Calculations on yttrium(III) nitride (YN) (P6₃/mmc) (temperature: 300) with HSE06 yield a lattice thermal conductivity along the c axis at room temperature (BTE, HSE06) of 69.33 W/m-K.